Calculated properties

| Crystal | Symmetry | Functional | Electron mass (at 15° from the normal to the bc plane) [m_e] | Electron mass (at 15° from c) [m_e] | Electron mass (along b) [m_e] |
|---|---|---|---|---|---|
| I6 Mn1 Pa1 | No. 12 | r²SCAN+U+rVV10 | 4.4 | 5.1 | 38 |